formula & symmetry & system & theory & computed E_gap [eV] & lab value \\
\hline
Mo2TiCN2 & P3m1 & - & HSE06 hybrid DFT & 0.0 & - \\
strontium yttrium silver selenide (Sr2YAgSe4) & P2/m & at p = 4 GPa & DD-PBE0 & 1.5 & - \\
hafnium titanium aluminum carbide (Hf3TiAl2C2) & P3m1 & - & HSE06 hybrid DFT & 0.0 & - \\
strontium copper silicide (Sr2CuSi) & R3m & constrained to the Sr2CuGa lattice & HISS & 0.0 & - \\
Ti-Ru-Al compound TiRu4Al3 & P4/mmm & - & HISS & 0.0 & - \\
tin silicide (SnSi5) & I-4m2 & at p = 1.5 GPa & SCAN0 & 1.7 & - \\
BaSnO3 & Cmcm & - & RS-DDH & 4.3 & BaSnO3 (perovskite, Pm-3m): band gap = 3.1 eV \\
Ca-Ru-Ga compound CaRuGa2 & P4/mmm & - & HSE12+SOC & 0.0 & - \\